Simulation summary

Q: What does r²SCAN give for a defect pair of zinc-site indium and a zinc vacancy (InZn–VZn) in zincite (zinc(II) oxide) (q = -1) (remark: such values missed their lab check, which had only other elements)?
A: The initial-state Zn 2p binding-energy shift from the perfect crystal (mean over 2 atoms 2.9 Å from the defect's centre) is -0.36 eV, the initial-state Zn 2p binding-energy shift from the perfect crystal (one atom 3.5 Å from the defect's centre) is -0.65 eV, the initial-state Zn 2p binding-energy shift from the perfect crystal (one atom 3.6 Å from the defect's centre) is -0.33 eV, the initial-state Zn 2p binding-energy shift from the perfect crystal (mean over 2 atoms 4.2 Å from the defect's centre) is -0.69 eV and the initial-state Zn 2p binding-energy shift from the perfect crystal (mean over 2 atoms 4.4 Å from the defect's centre) is -0.66 eV.

Task: estimate the PBEsol ΔSCF on r²SCAN+rVV10 geometries result for a C atom (in C3H8HfN; bonded to 2 H, N and C) of the adsorbed product of the step O-H* + (O)2Hf(NEtMe)2* → (O)3Hf(NEtMe)* + HNEtMe (earlier: Hf(NEtMe)4 binds at O-H and loses NEtMe as HNEtMe, then the grafted group loses NEtMe as HNEtMe to another O-H) on amorphous SiO₂ with 4.1 OH groups/nm² (at a coverage of 0.69/nm²) (remark: not checked against measurements; one small patch, and a learned potential made the glass; the surface is metastable, as it has a lower form; the product may have lower forms).
Answer: core-level C 1s binding-energy shift (relative to C bonded to 2 H, N and C in gaseous Hf(NEtMe)4) 0.50 eV

Q: What does r²SCAN ΔSCF on r²SCAN+rVV10 geometries give for a C atom (bonded to H, O and 2 C) of intact adsorbed iPrOH on bare, unpassivated (0001) surface of the α polymorph of Al₂O₃ (at a coverage of 0.73/nm²) (remark: not checked against measurements)?
A: The core-level C 1s binding-energy shift (relative to C bonded to H, O and 2 C in gaseous iPrOH) is 0.53 eV, the initial-state part of the C 1s shift (relative to C bonded to H, O and 2 C in gaseous iPrOH) is 1.42 eV and the final-state (screening) part of the C 1s shift (relative to C bonded to H, O and 2 C in gaseous iPrOH) is -0.89 eV.

Task: estimate the harmonic transition-state theory on RPBE//rev-vdW-DF2 result for AlBr₂Cl* → AlBr₂* + Cl* on the Al-terminated Al₃Ti(110) surface.
Answer: log10 of the forward rate constant in s⁻¹ (200 °C) 10.7, log10 of the forward rate constant in s⁻¹ (300 °C) 11.1, log10 of the forward rate constant in s⁻¹ (400 °C) 11.3, log10 of the backward rate constant in s⁻¹ (300 °C, per site at unit coverages) 11.2 and log10 of the reaction probability per collision from the gas (300 °C) 0.0